Calculated properties

- low-density a-InGaZnO4 (ρ = 4.75 g/cm³), In atom (bonded to 5 O; 3.46 Å from the defect) at an O vacancy holding two H (charge 0; as two H on metals; the missing O was bonded to 1 In and 3 Zn; nearest metals Zn at 1.8 Å, In at 1.9 Å, Zn at 2.0 Å, Zn at 3.2 Å and Zn at 3.2 Å): LAK on r²SCAN geometries (remark: such values missed their lab check, which had only other elements; a learned potential made the glass; includes a lasting rearrangement of the glass) ¹¹⁵In C_Q 235 MHz
- amorphous In-Ga oxide (In:Ga = 3:1), In atom (neighbours O at 2.02, 2.28, 2.31, 2.35 and 2.55 Å; H at 1.72 Å; nearest metal In at 3.27 Å; 1.72 Å from the defect) at an O vacancy holding one H (charge -1; as H on metal; the missing O was bonded to 3 In and 1 Ga; nearest metals Ga at 1.7 Å, In at 1.9 Å, In at 2.4 Å, In at 2.5 Å and In at 3.6 Å): LAK on r²SCAN geometries (remark: such values missed their lab check, which had only other elements; a learned potential made the glass; it may ionize in a larger cell; metals trap two of the electrons, and in HSE06 such forms are almost never as stable as charge +1) ¹¹⁵In C_Q -593 MHz, EFG asymmetry parameter η 0.25
- a-In–Ga–Zn–O with cation ratio In:Ga:Zn = 5:1:6, In atom (bonded to 4 O; to 5 O without the defect; 2.35 Å from the defect) at an O vacancy (charge 0; the missing O was bonded to 3 In and 1 Zn; nearest metals Zn at 1.6 Å, In at 2.1 Å, In at 2.3 Å, In at 2.8 Å and In at 2.9 Å): HSE06 on r²SCAN geometries (remark: such values missed their lab check, which had only other elements; a learned potential made the glass) ¹¹⁵In C_Q 280 MHz
- amorphous oxide of In and Ga in the atomic ratio 2:1, In atom (with a share of the trapped electrons; neighbours O at 2.07, 2.19, 2.25, 2.29 and 2.43 Å; nearest metal In at 2.86 Å; 2.15 Å from the defect) at an O vacancy holding one H (charge -1; as H on metal; the missing O was bonded to 3 In and 1 Ga; nearest metals In at 1.9 Å, Ga at 2.1 Å, In at 2.1 Å, In at 2.6 Å and In at 3.3 Å): LAK on r²SCAN geometries (remark: such values missed their lab check, which had only other elements; a learned potential made the glass; the structure isn't a minimum in HSE06; it may ionize in a larger cell; metals trap two of the electrons, and in HSE06 such forms are almost never as stable as charge +1) ¹¹⁵In C_Q -233 MHz, EFG asymmetry parameter η 0.74
- a-In–Ga–Zn–O with cation ratio In:Ga:Zn = 3:2:1, In atom (bonded to 5 O at 2.05 to 2.33 Å), pristine, quenched model 5: DFT-r2SCAN (remark: such values missed their lab check, which had only other elements; a learned potential made the glass) ¹¹⁵In C_Q -315 MHz, EFG asymmetry parameter η 0.16
- a-In–Ga–Zn–O with cation ratio In:Ga:Zn = 2:3:1, In atom (bonded to 6 O at 2.11 to 2.43 Å), pristine, quenched model 8: DFT-r2SCAN (remark: such values missed their lab check, which had only other elements; a learned potential made the glass) ¹¹⁵In C_Q -188 MHz, EFG asymmetry parameter η 0.87
- In2O3 in the amorphous phase, In atom (bonded to 6 O; 2.93 Å from the defect) at interstitial H (charge +1; as a hydroxyl; nearest metals In at 2.6 Å, In at 2.7 Å, In at 2.7 Å, In at 2.9 Å and In at 2.9 Å): LAK on r²SCAN geometries (remark: such values missed their lab check, which had only other elements; a learned potential made the glass) ¹¹⁵In C_Q -93 MHz
- amorphous oxide of In and Zn in the atomic ratio 1:1, In atom (bonded to 6 O at 2.10 to 2.32 Å), pristine, quenched model 7: DFT-r2SCAN (remark: such values missed their lab check, which had only other elements; a learned potential made the glass) ¹¹⁵In C_Q -175 MHz, EFG asymmetry parameter η 0.53
- amorphous oxide of In and Zn in the atomic ratio 2:1, In atom (bonded to 5 O; to 6 O without the defect; 1.93 Å from the defect) at an O vacancy with one H 3.3 Å away (charge -1; as H on metal; the missing O was bonded to 3 In and 1 Zn; the metals nearest to the vacant site are In at 1.8 Å, In at 1.9 Å, In at 2.0 Å, In at 3.4 Å and In at 3.5 Å): LAK on r²SCAN geometries (remark: such values missed their lab check, which had only other elements; a learned potential made the glass; metals trap two of the electrons, and in HSE06 such forms are almost never as stable as charge +1) ¹¹⁵In C_Q 157 MHz
- a-In–Ga–Zn–O with cation ratio In:Ga:Zn = 3:1:1, In atom (bonded to 4 O; to 5 O without the defect; 2.72 Å from the defect) at an O vacancy (charge +2; the missing O was bonded to 4 In; nearest metals In at 2.2 Å, In at 2.5 Å, In at 2.6 Å, In at 2.7 Å and In at 3.1 Å): DFT-r2SCAN (remark: such values missed their lab check, which had only other elements; a learned potential made the glass) ¹¹⁵In C_Q -194 MHz, EFG asymmetry parameter η 0.38
- a-In–Ga–Zn–O with cation ratio In:Ga:Zn = 1:4:1, In atom (bonded to 5 O; 2.52 Å from the defect) at interstitial H (charge +1; as a hydroxyl; nearest metals Ga at 2.3 Å, In at 2.5 Å, In at 2.5 Å, Ga at 2.6 Å and Ga at 2.8 Å): HSE06 on r²SCAN geometries (remark: such values missed their lab check, which had only other elements; a learned potential made the glass) ¹¹⁵In C_Q 216 MHz
- amorphous In-Ga-Zn oxide (In:Ga:Zn = 4:1:1), In atom (bonded to 6 O at 2.10 to 2.44 Å), defect-free, quenched sample 6: HSE06 on r²SCAN geometries (remark: such values missed their lab check, which had only other elements; a learned potential made the glass) ¹¹⁵In C_Q -128 MHz